Simulation summary

| Formula | Symmetry | Case | Theory | Remark | Isotropic ²⁹Si hyperfine coupling a [MHz] | Axial ²⁹Si hyperfine coupling b (A∥ = a + 2b) [MHz] |
|---|---|---|---|---|---|---|
| 4H-SiC | P63mc | F on C's site next to a vacancy of C, 4H polytype, charge +2, spin 1/2, on the quasi-cubic site of C and the quasi-cubic site of C, about C1 symmetry, nucleus: Si with 2 C at 2.01 to 2.04 Å and 3 Si at 2.35 to 2.65 Å, 2.65 Å from the atom with the most spin | DD-PBE0 on HSE06 geometries | the isotropic part lacks core polarization | 75.1 | -8.94 |
| diamond cubic Si | Fd3̄m | substitutional zinc atom next to interstitial fluorine, charge +1, spin 1, about Cs symmetry, nucleus: Si with 3 Si at 2.32 to 2.34 Å and 1 Zn at 2.44 Å, with the most spin | PBEsol on HSE06 geometries | the ground state is unsure; not fully relaxed; sensitive to the k-mesh; the isotropic part lacks core polarization | -14.9 | -10.1 |
| alpha-quartz SiO₂ | - | carbon incorporated on the oxygen sublattice next to phosphorus incorporated on the silicon sublattice, charge +1, spin 1, about C1 symmetry, nucleus: Si with 3 O at 1.60 to 1.61 Å and 1 C at 1.82 Å, 1.82 Å from the atom with the most spin | r2SCAN on HSE06 geometries | the isotropic part lacks core polarization | 35.7 | 1.56 |
| β-Si3N4 | P63/m | Mg on Si's site next to O on N's site, charge +1, spin 1, on the N site with 3 Si at a mean 1.74 Å, about C1 symmetry, nucleus: Si with 4 N at 1.71 to 1.74 Å, 4.12 Å from the atom with the most spin | PBEsol on HSE06 geometries | the isotropic part lacks core polarization | 6.74 | 0.10 |